Simulation summary

Within r2SCAN+rVV10, the etch step *Ni + *F → NiF(g) (the Ni is an adatom, and takes F from the terrace) on NiAl(110), terrace coverage 1.1 F/nm² (0.92 nm² supercell) (remark: another form of the site takes a further ligand with no barrier) is found to have a zero-point energy correction to the barrier height of -0.01 eV. The reaction O-H* + O-SiMe2(NMe2)* → (O)2SiMe2* + HNMe2 (later ligand exchange; following O-H* + SiMe2(NMe2)2 → O-SiMe2(NMe2)* + HNMe2; the grafted Si is bonded to one O of the surface) on hydroxylated α-Al2O3(0001), with 15.3 bridging OH per nm² (1.37 nm² cell) was studied in r2SCAN+rVV10, where its ΔZPE‡ equals -0.04 eV and its ZPE correction to the reaction energy, with separated products as the final state equals 0.01 eV. The reaction Br* + H* → HBr(g) (recombinative desorption) at an atom of a step's edge and the lower terrace's nearest (Si-Br and C-H) on bilayer-stepped 4H-SiC(000-1), otherwise H-saturated (2.62 nm² supercell) was studied in r2SCAN+rVV10, where its ΔZPE‡ equals -0.19 eV. The etch step (*Ge)2(*SiH)GeF + HF(g) → (*Ge)2GeF2 + *SiH2 (HF breaking the Ge-Si dimer bond) on Si0.5Ge0.5(100)-2×1 capped with one H per dimer atom (1.22 nm² supercell) was studied in r2SCAN+rVV10 (remark: one random arrangement of the alloy), where its zero-point vibrational energy correction to the barrier from the adsorbed state equals -0.10 eV, its zero-point vibrational energy correction to the TS energy, with separated reactants as the zero of energy equals -0.02 eV, its zero-point correction to the adsorption energy before reaction equals 0.08 eV and its zero-point energy correction to the reaction energy, from separated reactants to product equals 0.02 eV. The reaction N-H* + HfCl4 → N-HfCl3* + HCl (first ligand exchange) on amorphous Si3N4 with 4.3 NH2 and 4.3 NH per nm² (1.16 nm² supercell) was studied in r2SCAN+rVV10 (remark: one patch of a glass that a learned potential made), where its zero-point correction to E_a from the adsorbed state equals -0.13 eV, its ZPE correction to the apparent activation barrier, measured from the separated reactants equals -0.07 eV and its zero-point energy correction to the adsorption energy before reaction equals 0.06 eV. The reaction Si-H* + HfCp(NMe2)3 → Si-NMe2* + HfH(C5H5)(NMe2)2 (ligand's swap with surface hydrogen) on 2×1-reconstructed Si(100) with each dimer atom terminated by one H (1.18 nm² supercell) was studied in r2SCAN+rVV10, where its zero-point correction to E_a from the adsorbed state equals 0.01 eV, its ZPE correction to the apparent activation barrier, measured from the separated reactants equals 0.02 eV, its zero-point energy correction to the adsorption energy before reaction equals 0.01 eV and its zero-point energy correction to the reaction energy from the separated reactants to the separated products equals 0.00 eV. Within r2SCAN+rVV10, the reaction GeH2(g) + Cl* → GeH2Cl* (insertion in a surface bond) at a surface Ge atom on Cl-covered Ge(001)-2×1 (2.56 nm² cell) is found to have a zero-point correction to E_a from the adsorbed state of 0.00 eV, a ZPE correction to the apparent activation barrier, measured from the separated reactants of 0.11 eV, a zero-point energy correction to the adsorption energy before reaction of 0.14 eV and a zero-point energy correction to the reaction energy from the separated reactants to the product of 0.16 eV. The etch step (*O)2Si(OH)2 + HF(g) → (*O)SiF(OH)2 + *OH (HF breaking the Si-O back bond, with a neighbouring group of the surface as the proton's relay) on hydroxylated low-quartz SiO2(0001) with 9.7 geminal Si-OH per nm² (1.44 nm² supercell) was studied in r2SCAN+rVV10, where its zero-point vibrational energy correction to the barrier from the adsorbed state equals -0.08 eV, its zero-point vibrational energy correction to the TS energy, with separated reactants as the zero of energy equals 0.00 eV, its zero-point correction to the adsorption energy before reaction equals 0.08 eV and its zero-point energy correction to the reaction energy, from separated reactants to product equals 0.07 eV. Within r2SCAN+rVV10, the reaction PH2C(CH3)3(g) → PHC(CH3)3* + H* (dissociative adsorption; PHC(CH3)3 goes to the In atom and H to the P atom) at two bonded surface atoms (bare In and bare P) on clean InP(110) (1.47 nm² cell) is found to have a ΔE_ZPE for the forward barrier from the adsorbed state of -0.12 eV, a ZPE(TS) − ZPE(separated reactants) of -0.10 eV, a zero-point energy correction to the adsorption energy before reaction of 0.02 eV and a zero-point correction to the reaction energy (from the separated reactants to the product) of -0.01 eV. Within r2SCAN+rVV10, the reaction H* + Cl* → HCl(g) (recombinative desorption) at the two atoms of one dimer (Ge-H and Sn-Cl) on otherwise hydrogen-covered germanium (001)-(2×1) surface (2.56 nm² supercell) is found to have a ΔZPE‡ of -0.07 eV and a ZPE correction to the reaction energy, with separated products as the final state of -0.05 eV. The etch step HF(g) → F (on 1 Pt) + H (on 1 O) (HF splitting its H-F bond, starting over Pt and O) on Pt(111), with a quarter layer of O in fcc hollows (2×2) (1.07 nm² supercell) was studied in r2SCAN+rVV10 (remark: its electronic state is in doubt), where its zero-point vibrational energy correction to the barrier from the adsorbed state equals -0.04 eV, its zero-point vibrational energy correction to the TS energy, with separated reactants as the zero of energy equals 0.02 eV, its zero-point correction to the adsorption energy before reaction equals 0.06 eV and its zero-point energy correction to the reaction energy, from separated reactants to product equals 0.09 eV. The reaction NH3(g) + C2H5* → NH2* + C2H6(g) (exchange with a surface group; the molecule's H atom bonds to the surface group's C atom, and the rest of the molecule stays on the surface) at a surface Ga atom on otherwise bare GaN(11-20) (adjacent N-H group, surface supercell of 1.14 nm²) was studied in r2SCAN+rVV10, where its zero-point correction to E_a from the adsorbed state equals -0.14 eV, its ZPE correction to the apparent activation barrier, measured from the separated reactants equals -0.02 eV, its zero-point energy correction to the adsorption energy before reaction equals 0.11 eV and its zero-point energy correction to the reaction energy from the separated reactants to the separated products equals 0.05 eV.